Simulation summary

At the DFT-PBE level, HfTaC2 (space group R-3m) shows a N(E) within ~0.2 eV of EF of 0.281 states/eV per atom and an average vF of 7.429 10⁵ m/s.
According to PBE+D3, a 2D sheet of ordered InSe0.5S0.5 (space group P6_3mc, hexagonal) (2 layers) (remark: doubtful) has an ionisation energy of 6.05 eV.
At the DFT (r2SCAN) level, the (111) surface of fluorite-type CoSi2 (space group Fm-3m) (9.2 Å film) shows an E_surf of 1.74 J/m^2.
At the DFT-PBEsol level, the (001) surface plane of NbAl12 intermetallic (space group Im-3, cubic) (11.4 Å film) shows a N(E) within ~0.2 eV of EF of 0.432 states/eV per atom.
According to DFT (LDA), the (100) surface of Si3Ge2Sn (space group Imm2) (4.0 Å film, hydrogen-capped) (remark: doubtful: it includes the strain energy of another functional's geometry) has an E_surf with the bulk solid and H2 molecules as reference states of 0.114 J/m^2.
According to DFT (LDA), the (10-10) surface plane of CoNi2Al3 intermetallic (space group P-3m1, trigonal) (3.5 Å film) has a vacuum work function of 4.31 eV.
According to rev-vdW-DF2, a 2D sheet of ordered InTe0.5Se0.25S0.25 (space group Cm, monoclinic) (2 layers) has a theoretical band gap of 0.58 eV.
According to DFT-PBEsol, zinc-blende Si0.5Sn0.5 has a theoretical band gap of 0.46 eV.
According to PBEsol+D3(BJ), wurtzite CdSe (space group P63mc) has a theoretical Eg^dir of 0.502 eV. When CdSe (P63mc) is measured, the band gap is 1.74 eV (hexagonal).
At the DFT-PBE level, SrCaPBr (space group P4/mmm) (remark: doubtful) shows an isotropic shear modulus μ (Hill approximation) of 24.77 GPa, an aggregate Young's modulus Y (VRH) of 61.81 GPa, a single-crystal elastic constant C11 of 68.03 GPa, a single-crystal elastic constant C12 of 35.04 GPa, a single-crystal elastic constant C13 of 10.64 GPa and a single-crystal elastic constant C33 of 121.5 GPa.
At the DFT-PBEsol level, cubic diamond (C) shows an isotropic shear modulus μ (Hill approximation) of 529.6 GPa, an aggregate Young's modulus Y (VRH) of 1143 GPa, a single-crystal elastic constant C11 of 1074 GPa, a single-crystal elastic constant C12 of 141.3 GPa, a single-crystal elastic constant C44 of 576.5 GPa and a Poisson's ratio (Voigt–Reuss–Hill average) of 0.079. When it is measured, the shear modulus is 535 GPa (diamond, Voigt-Reuss-Hill average), the Young's modulus is 1000 GPa (diamond), the C11 is 1076 GPa (diamond, 300 K), the C12 is 125 GPa (diamond, single crystal, 298 K, adiabatic), the C44 is 576 GPa (diamond, single crystal, 298 K, adiabatic) and the Poisson's ratio is 0.07 (diamond, CVD).
According to DFT-PBEsol, OsRuAl4 intermetallic (space group C2/m, monoclinic) has a formation energy from the elements of -0.61 eV/atom.
According to hybrid DFT (HSE06), Si2GeO6 (space group C2, monoclinic) has a theoretical largest gap near EF of 6.482 eV and a theoretical occupied-unoccupied gap of 6.482 eV.
According to DFT (LDA), RuPtAl2 intermetallic (space group Fm-3m, cubic) has a N(E) within ~0.4 eV of EF of 0.362 states/eV per atom.
At the DFT-PBEsol level, scheelite-type HfGeO4 shows an a-axis lattice constant of 4.843 Å, a unit cell dimension c of 10.44 Å, a mass per unit volume of 8.551 g/cc, an avg. NN distance rNN of 1.836 Å and a separation of the closest pair of atoms of 1.780 Å. In the lab, it shows a = 4.849 Å (scheelite, X-ray diffraction).
At the DFT (LDA) level, the (010) surface of HfSnO4 (space group Cmmm) (6.8 Å film) (remark: doubtful: it includes the strain energy of another functional's geometry) shows an E_surf of 1.27 J/m^2.
At the PET-OMAD-S (machine-learned potential) level, a 2D sheet of ordered Sn0.5Ge0.5S0.5Se0.5 (space group Pmc2_1, orthorhombic) (1 layer) (remark: doubtful: it includes the strain energy of another functional's geometry) shows a formation energy from the elements of -0.25 eV/atom.
At the r²SCAN+rVV10 level, Pb substituting for Bi in rhombohedral Bi (space group R-3m) (12.5% Pb) shows a N(E) within ~0.4 eV of EF of 0.368 states/eV per atom.
At the DFT (r2SCAN) level, the (10-10) surface of δ′-NbN (space group P63/mmc) (7.7 Å film) shows a N(E) within ~0.2 eV of EF of 0.426 states/eV per atom.
At the DFT-PBEsol level, a substitutional manganese impurity at the cobalt site (Mn_Co) in RhCo intermetallic (space group Amm2, orthorhombic) (under -1.2% of biaxial strain in the (10-10) plane, 1 in 16) shows a N(E) within ~0.4 eV of EF of 1.296 states/eV per atom, a spin polarisation near the Fermi level of 2.08 %, a net μ_spin per cell of 34.58 μ_B and a maximum atom-resolved spin moment of 1.900 μ_B.
According to DFT-PBEsol, a neutral vacancy on the nitrogen sublattice (V_N) in ordered Sc0.5In0.5N (space group R-3m, rhombohedral) (under -2% of biaxial strain in the (0001) plane ({111} on the underlying cubic axes), 28-atom cell) has a mean radial shift ⟨Δr⟩ of the defect's first neighbours (negative if inward) of 0.017 Å and a maximum atomic displacement in the host lattice of 0.106 Å.
At the revPBE level, CdPbSSe (space group I-4m2) (remark: doubtful: it includes the strain energy of another functional's geometry) shows a formation energy from the elements of -0.45 eV/atom.
At the r²SCAN+D3(BJ) level, a sheet of Ga2TeSe (space group Cm) (2 layers) (remark: doubtful) shows a CBM depth below vacuum of 4.24 eV.
According to PET-MAD-S 1.6+D3(BJ) (machine-learned potential), a 2D sheet of Sn3S5Se (space group Cm, monoclinic) (1 layer) has a cleavage energy Ecl of 0.29 J/m^2.
At the DFT-PBE level, a neutral vacancy on the cesium sublattice (V_Cs) (site 2 of 3) in Cs3SbAsI9 (space group P3m1, trigonal) (28-atom cell) shows a mean radial shift ⟨Δr⟩ of the defect's first neighbours (negative if inward) of 0.024 Å and a maximum atomic displacement in the host lattice of 0.143 Å.
According to DFT (r2SCAN), zircon-type LuVO4(110) (space group I4_1/amd, tetragonal) (9.9 Å film) has an ionisation energy of 8.03 eV.
According to vdW-DF-cx, the (001) surface of HfZr2CN2 (space group Immm) (9.8 Å film) has a theoretical band gap of 0.00 eV.
At the DFT (LDA) level, Hf substituting for Sc in ScSn2 (space group I41/amd) (12.5% Hf) shows a N(E) within ~0.4 eV of EF of 0.409 states/eV per atom.
At the DFT (LDA) level, the (010) surface of CaC2-II (space group C2/c) (4.1 Å film) (remark: doubtful: it includes the strain energy of another functional's geometry) shows an E_surf of 0.99 J/m^2.
At the DFT (r2SCAN) level, Zn substituting for Pd in ThPd4Al8 (space group I4/mmm) (6.25% Zn) shows a N(E) within ~0.4 eV of EF of 0.315 states/eV per atom.
At the DFT (r2SCAN) level, the (10-10) surface of wurtzite HgTe (space group P63mc) (8.0 Å film) shows a CBM depth below vacuum of 4.15 eV. When HgTe (F-43m) is measured, the electron affinity is 5.5 eV.
At the PBE+D3(BJ) level, ordered HfSeTe0.75S0.25 (space group P3m1, trigonal) shows a formation energy from the elements of -1.17 eV/atom.